{"compound": "gas-phase dissociative electron attachment e⁻ + Si(CH2Ph)Cl3 → SiCl3 + CH2Ph⁻", "method": "PBE0-D3(BJ)//ωB97X-D3(BJ)", "remark": "not checked against measurements", "Eth (thermochemical, 0 K) [eV]": 2.49}
{"compound": "Cu2O(100) with 5.6 bridging OH/nm² (model of native copper oxide)", "system": "acetylacetone (enol) adsorbed, 1.43 nm² slab cell, gas phase at 10 Pa", "method": "transition-state theory on optB88-vdW//r²SCAN+rVV10", "remark": "not checked against measurements", "log10 of the equilibrium fractional coverage by the intact molecule at 250 °C, ignoring reactions": -5.5}
{"compound": "few-layer WSe2 (N = 3) in the AbA CaC AbA configuration", "system": "stacking listed bottom to top, anions in uppercase, symmetric dual-gate doping, electronic temperature 300 K, fixed atomic positions", "method": "LDA", "remark": "not checked against measurements", "fraction of holes in layer 1 from the bottom at p = 3×10¹³ cm⁻²": 0.25, "fraction of holes in layer 2 from the bottom at p = 3×10¹³ cm⁻²": 0.50, "fraction of holes in layer 3 from the bottom at p = 3×10¹³ cm⁻²": 0.25, "fraction of holes in layer 1 from the bottom at p = 1×10¹³ cm⁻²": 0.23, "fraction of holes in layer 2 from the bottom at p = 1×10¹³ cm⁻²": 0.55, "fraction of holes in layer 3 from the bottom at p = 1×10¹³ cm⁻²": 0.23}
{"compound": "a-InGaZnO (In:Ga:Zn = 1:2:1)", "system": "In atom (with a share of the trapped electrons; neighbours O at 2.09, 2.15, 2.32 and 2.36 Å; nearest metal Ga at 2.67 Å; 1.62 Å from the defect) at an O vacancy (charge 0; the missing O was bonded to 1 In, 2 Ga and 1 Zn; nearest metals Ga at 1.6 Å, In at 1.6 Å, Zn at 1.9 Å, Ga at 3.2 Å and Ga at 3.2 Å)", "method": "HSE06 ΔSCF on r²SCAN geometries", "remark": "not checked against measurements; a learned potential made the glass; includes a lasting rearrangement of the glass", "In 3d BE shift vs. mean In BE of the defect-free film [eV]": -0.32}
{"compound": "isolated tin atom on a free-standing hexagonal BN monolayer with a single boron vacancy", "method": "RPBE on r²SCAN+rVV10 geometries", "remark": "the same calculation in r2SCAN+rVV10 missed its lab check", "binding energy at the global-minimum site with respect to the free atom, positive if bound [eV]": 6.77, "energy relative to an adatom on the pristine sheet at its deepest site [eV]": -6.73}
{"compound": "Si", "system": "substitutional iron impurity (FeSi), net magnetization 4 μB (q = 0), 5 μB (q = -1)", "method": "r²SCAN + one-dimensional multiphonon theory with HSE06 coupling", "remark": "the spin is unsure; other routes probably dominate; such values missed their lab check badly, and real capture can be far faster", "direct NMP electron capture cross section, 300 K, charge state 0 [cm²]": 5.8e-20}
{"compound": "gaseous EtCpH", "system": "EtCpH: 1-ethylcyclopentadiene", "method": "ωB97X-D3(BJ)", "electric dipole moment [D]": 0.76}
{"compound": "Dy2O3", "space_group": "Ia-3", "system": "Mg on Dy's site, on the 8a site with 6 O neighbours at a mean 2.28 Å", "method": "r²SCAN with HSE06 band edges + a polaron self-interaction correction", "remark": "this method missed its lab check on levels", "no-phonon line energy for electron trapping by the defect in charge state 0 [eV]": 4.31, "relaxation energy for electron capture in charge state 0 [eV]": 1.19, "mean phonon energy ħω for electron capture at q = 0 [meV]": 51, "lower limit of the Huang-Rhys parameter for electron capture at q = 0": 23.6, "classical energy barrier to non-radiative electron capture by the defect in charge state 0 [eV]": 2.03, "300 K emission peak width (FWHM) for capture of a CBM electron by the 0 charge state [eV]": 0.67}
{"compound": "cubic Rh", "space_group": "Fm-3m", "system": "one chlorine atom captured by a single vacancy, chlorine with 12 Rh in its first coordination shell", "method": "r²SCAN", "minimum Cl-Rh distance [Å]": 2.47, "off-center displacement of Cl from the vacancy at the nearest ideal Rh site [Å]": 0.43}
{"compound": "a-InGaZnO (In:Ga:Zn = 2:1:2)", "system": "O atom (bonded to 1 Ga and 2 Zn at 1.82 to 1.96 Å), quenched sample no. 2, free of defects", "method": "HSE06 on r²SCAN geometries", "remark": "such values missed their lab check; a learned potential made the glass", "¹⁷O quadrupolar coupling constant C_Q [MHz]": -3.84}
{"compound": "CsCl-type RhAl", "experiment": "a = 2.98 Å (CsCl type)", "method": "r²SCAN", "lattice constant a [Å]": 2.978}
{"compound": "cubic Al3Sc", "space_group": "Pm-3m", "system": "Zr_Sc at the (111) APB, 1/2[1-10] translation across the fault plane", "method": "PBEsol on r²SCAN geometries", "remark": "not checked against measurements", "E_seg at the site nearest the fault plane, negative for binding [eV]": -0.071}
{"compound": "hydroxylated (010) surface of β-Ga2O3 with terminal and bridging OH densities of 5.8 and 5.8 nm⁻², respectively", "system": "reaction O-H* + GaMe3 → O-GaMe2* + CH4 (first ligand exchange), periodic surface cell, 1.37 nm²", "method": "r²SCAN+rVV10", "remark": "this method missed its lab check on barriers", "energy barrier measured from the adsorbed state [eV]": 0.77, "saddle-point energy relative to the separated reactants [eV]": -0.34, "ΔE‡_rev (adsorbed products) [eV]": 1.94, "ΔE‡_overall, largest rise from any state to a subsequent one, desorption step included [eV]": 0.77}
{"compound": "amorphous oxide of In and Zn in the atomic ratio 2:1", "system": "O atom (bonded to 3 In; 2.59 Å from the defect) at an O vacancy (charge +2; the missing O was bonded to 3 In; nearest metals In at 2.1 Å, In at 2.6 Å, In at 3.4 Å, In at 3.5 Å and In at 3.5 Å)", "method": "r²SCAN", "remark": "such values missed their lab check; a learned potential made the glass", "¹⁷O quadrupolar coupling constant C_Q [MHz]": 5.61, "asymmetry parameter η of the electric field gradient tensor": 0.84}
{"compound": "AlMe3 adsorbed on bare tetragonal W2N(001), of the β-Mo2N type", "system": "coverage 0.68 per nm², intact", "method": "r²SCAN+rVV10", "remark": "the surface is metastable, as it has a lower form", "net QTAIM charge of the adsorbate [e]": 0.17, "ΔΦ_ads [eV]": -0.36}
{"compound": "aqueous [Co(C2H6O2)(H2O)4]²⁺", "system": "octahedral, quartet, ligand bound by 2 alcohol OH, protonated at coordinated alcohol O ×2; ligand, in any protonation state: ethylene glycol", "method": "ωB97M-V/SMD//B3LYP-D4 with no outer waters", "highest occupied MO energy [eV]": -10.605, "ε_LUMO (orbital may be diffuse) [eV]": 0.413, "implicit-solvent free energy of solvation [kJ/mol]": -873.5, "μ about the COM [D]": 5.17}
{"compound": "pristine C54 TiSi2(001)", "system": "surface Ti atom (bonded to H and 8 Si, and to C and Al of the adsorbate; 0.1 Å above the adsorbate-free surface's top heavy atom) beside intact adsorbed AlMe2(OiPr), 0.64 nm⁻² coverage", "method": "PBEsol ΔSCF on r²SCAN+rVV10 geometries", "remark": "its lab check passed, but had no case like this; the thin slab distorts; the surface is metastable, as it has a lower form; its calibration, in a metal, may not carry over; a bond of the surface opens", "binding energy Eb of the titanium 2p3/2 level with respect to the Fermi energy after calibration to one experimental line [eV]": 453.99}
{"compound": "bare TiN(100)", "system": "tricarbonyl(2,3-dimethylbutadiene)ruthenium adsorbed on a full inhibitor layer of 3-hexyne (bound by hexyne → C6H9* + ½ H2; 2.8 per nm²), 1.78 nm² cell", "method": "r²SCAN+rVV10", "remark": "its electronic state is in doubt", "d_min(O_molecule–Ti_surface) [Å]": 2.51, "vertical position of the precursor's Ru atom relative to the topmost non-hydrogen atom of the unperturbed layer, positive above [Å]": 0.5, "net molecular charge in the adsorbed state (Bader partitioning) [e]": -0.04}
{"compound": "adsorbed iridium cluster of 3 atoms on clean RuO2(110)", "system": "unreacted with the surface", "method": "RPBE", "remark": "the same calculation in r2SCAN+rVV10 missed its lab check; the slab's magnetism may be an artefact", "energy of the heaped or upright form less the flat-lying form [eV]": 0.29}
{"compound": "first transition state in the aqueous cleavage of the Si-Si bond of Si(SiH3)(CH3)(OH)-SiH3 (a cluster model of silicon with carbon) by water", "system": "3 further explicit waters, in pure water, direct path with no adduct; at this point: Si-O forms, Si-Si breaks and H transfer", "method": "ωB97M-V/SMD//B3LYP-D4", "Si-Si WBO (bond to leaving group)": 0.28, "central Si atomic charge (IAO) [e]": 1.28, "net atomic charge of the leaving Si from IAO population analysis [e]": -0.20, "Wiberg index of the developing Si···O bond": 0.60}
{"compound": "an isolated pair of neutral P and Rh atoms", "system": "lowest electronic state found", "method": "scalar-relativistic r²SCAN", "HOMO energy at 1.8 Å [eV]": -4.71, "HOMO energy at 2 Å [eV]": -4.68}
{"compound": "amorphous In-Ga-Zn oxide (In:Ga:Zn = 5:1:3)", "system": "In atom (with a share of the trapped electrons; neighbours O at 2.13, 2.23, 2.29, 2.31 and 2.50 Å; nearest metal In at 2.98 Å; 1.99 Å from the defect) at an O vacancy (charge 0; the missing O was bonded to 2 In, 1 Ga and 1 Zn; nearest metals In at 1.6 Å, In at 2.0 Å, Zn at 2.5 Å, Ga at 2.8 Å and Zn at 3.6 Å)", "method": "r²SCAN", "remark": "such values missed their lab check, which had only other elements; a learned potential made the glass", "C_Q(¹¹⁵In) [MHz]": 158, "asymmetry parameter η of the electric field gradient tensor": 0.54}
{"compound": "cleavage of the TeF5–F bond in gas-phase TeF6", "method": "ωB97M-V//ωB97X-D3(BJ)", "remark": "not checked against measurements", "bond dissociation energy at 0 K [eV]": 4.17}
{"compound": "adsorbed W monomer on Ru(0001) stretched biaxially by 3%", "method": "GGA-PBEsol", "remark": "the same calculation in r2SCAN+rVV10 missed its lab check on metal adatoms", "adatom adsorption energy, E_ads = E(slab+atom) − E(slab) − E(atom) [eV]": -7.914}
{"compound": "β-Si3N4", "system": "palladium substituting for silicon (PdSi), lowest-energy configuration for each charge state", "method": "HSE06", "remark": "the spin is unsure; not checked against measurements", "E(0/-) - E_VBM [eV]": 1.46, "pressure coefficient of the (0/-1) transition level relative to the valence band maximum [meV/GPa]": 25, "rate of change with pressure of EC − ET for the (0/-1) level [meV/GPa]": -12}
{"compound": "the (433) twin boundary in C11b WSi2", "method": "GGA-PBEsol", "remark": "not checked against measurements", "work of separation per unit area [J m-2]": 3.66}
{"compound": "gas-phase reaction Si2H6 → SiH(SiH3) + H2", "method": "ωB97M(2)//PBE0-D3(BJ)", "enthalpy of reaction at 298 K [kJ/mol]": 236.8}
{"compound": "the gas-phase ion-pair formation e⁻ + Cu(NMe2) → Cu⁺ + NMe2⁻ + e⁻", "method": "PBE0-D3(BJ)//ωB97X-D3(BJ)", "remark": "not checked against measurements", "Eth (thermochemical, 0 K) [eV]": 9.29}
{"compound": "the reaction Al(CH3CH(CH2)CH3)3* → Al(CH3CH(CH2)CH3)2* + CH3CH(CH2)CH3* on Al/Ni-terminated NiAl(110) precovered with 1.8 (Cp) per nm²", "system": "1.64 nm² cell", "method": "RPBE//rev-vdW-DF2", "remark": "the saddle has no imaginary mode on a rigid slab; getting through the layer probably has a higher barrier; it binds differently on the clean surface", "coverage-induced shift of the transition-state energy from its clean-surface value, both relative to the gas phase [eV]": 0.59}
{"compound": "pair of neutral He and Mo atoms in vacuum", "system": "classical trajectories on the repulsive branch of the lowest potential curve found, He impinging on stationary Mo, laboratory impact energy", "method": "scalar-relativistic r²SCAN", "remark": "not checked against measurements", "Sn(E = 104 eV) [eV Å²]": 12.9, "Sn(E = 313 eV) [eV Å²]": 19.5, "Sn(E = 1042 eV) [eV Å²]": 26.0, "Sn(E = 3125 eV) [eV Å²]": 27.0}
{"compound": "Mo", "space_group": "Im-3m", "system": "Y on Mo's site at the 1/2⟨111⟩ screw dislocation, Burgers vector 1/2⟨111⟩, line along ⟨111⟩, one defect per 8.1 Å of line", "method": "RPBE on PBEsol geometries", "remark": "the same calculation in r2SCAN missed its lab check in other metals", "binding energy to the dislocation (positive = attractive) [eV]": 0.48}
{"compound": "orthorhombic YPdZn", "space_group": "Pnma", "system": "r2SCAN-relaxed structure, b < a < c", "method": "HSE06", "average Fermi velocity [×10⁵ m/s]": 6.46}